Simulation summary

β-Ga2O3 (space group C2/m), As on O's site, charge +2, spin 1/2, on the O site with 3 Ga at a mean 1.91 Å, about C1 symmetry, nucleus: As with 1 O at 1.83 Å and 2 Ga at 2.31 to 2.48 Å, part of the defect and with the most spin | r2SCAN on HSE06 geometries (remark: this charge is never the stable one) | C_Q(⁷⁵As): -329 MHz | spin density integrated over the atom's Voronoi cell: 0.540 electrons
zinc-blende InP, cobalt interstitial | DD-RSH-CAM (remark: a lower state may be missing; less sure for a partly filled d or f shell; this method missed its lab check) | (2+/+) double donor level above the valence band: 1.21 eV | (2+/+) double donor level below the conduction band: 0.24 eV
hydroxylated anatase TiO2 (001) facet with 4.7 singly coordinated OH groups per nm², surface O atom (bonded to H and 2 Ti, and to Ti of the adsorbate; 1.2 Å below the adsorbate-free surface's top heavy atom) beside the adsorbed product of the step O-Ti(OiPr)3* + H2O → O-Ti(OH)(OiPr)2* + iPrOH (earlier: Ti(OiPr)4 binds at O-H and loses OiPr as iPrOH), surface coverage 0.78 nm⁻² | r2SCAN+rVV10 (remark: the real surface's full reconstruction is left out; the product may have lower forms) | O-H bond distance: 0.97 Å | shortest O–Ti bond length: 2.13 Å | longest O–Ti bond length: 2.38 Å | substrate–adsorbate bond distance d(O–Ti): 2.08 Å
OH-terminated amorphous Al2O3 (restructured, HF uptake of 5.4 molecules nm⁻²), removal of one surface atom as AlF3(g), 1.11 nm² supercell | r2SCAN+rVV10 (remark: not checked against measurements; a rebuilt layer, which a real surface needn't reach; an upper bound; one patch of a glass that a learned potential made) | ΔE_removal at the most favorable site found, with any ligands drawn from the surface: 3.75 eV
AgCl(100) facet, reaction Ag(SMe2)* + Cl* → Ag vacancy + AgCl(SMe2)(g) at a top Ag atom (originally bonded to 4 Cl), 1.81 nm² supercell | rev-vdW-DF2//r2SCAN+rVV10 (remark: not checked against measurements; the whole slab distorted, so it may not be the real surface) | ΔE_des of the etch product: 1.78 eV
fluorinated wurtzite ZnO(0001), with 5.6 bridging F per nm², after adsorbing 1.8 HF per nm², 1.08 nm² cell | r2SCAN+rVV10 (remark: a rebuilt layer, which a real surface needn't reach; the polar slab has an unscreened field) | E_VBM − E_vac for the upper half of the slab: -6.31 eV | conduction band edge of the slab's upper half on the absolute (vacuum) scale: -4.68 eV
gas-phase dissociation Si(nBu)Cl3 → Si(nBu)Cl2 + Cl | PBE0-D3(BJ)//ωB97X-D3(BJ) (remark: not checked against measurements) | bond dissociation energy at 0 K: 4.69 eV
Al + La system (two neutral atoms in free space), lowest electronic state located, positive if the negative end points away from La | scalar-relativistic r2SCAN | electric dipole moment μ(r = 2 Å): 6.08 D | electric dipole moment μ(r = 2.2 Å): 6.14 D | electric dipole moment μ(r = 2.4 Å): 2.87 D
gas-phase dissociative electron attachment e⁻ + LaCl3(OMe2) → LaCl3⁻ + Me2O | PBE0-D3(BJ)//ωB97X-D3(BJ) (remark: not checked against measurements) | thermochemical threshold at 0 K: -0.30 eV
P21/c-phase Hf0.5Zr0.5O2 with 6.25% of cation sites Al, 3.12% of cation sites Ge and 1.56% of O sites vacant to compensate charge, zero pressure, one Zr15Hf14Al2GeO63 SQS | HSE06 (remark: not checked against measurements) | smallest pseudocubic lattice constant: 5.101 Å | intermediate-length cell edge in the pseudocubic setting: 5.134 Å | longest cell edge in the pseudocubic setting: 5.317 Å
NaCl-type AlN with Dy substituting 4.17% of the cations, zero pressure, one Al46Dy2N48 SQS | PBEsol (remark: not checked against measurements) | a: 4.096 Å
gas-phase LaCl3 fragmenting into LaCl2 and atomic chlorine | PBE0-D3(BJ)//ωB97X-D3(BJ) (remark: not checked against measurements) | bond dissociation energy at 0 K: 5.23 eV